Simulation summary

## monoclinic ZrO2 (P21/c), C on O's site next to Mg on Zr's site, charge -1, spin 1/2, on the O site with 3 Zr at a mean 2.09 Å, about C1 symmetry, nucleus: Zr with 6 O at 2.10 to 2.29 Å and 1 C at 2.38 Å, 2.38 Å from the atom with the most spin
PBEsol on HSE06 geometries results
remark: this charge is never the stable one; the isotropic part lacks core polarization
⁹¹Zr dipolar hyperfine term T (A∥ = a_iso + 2T): -9.98 MHz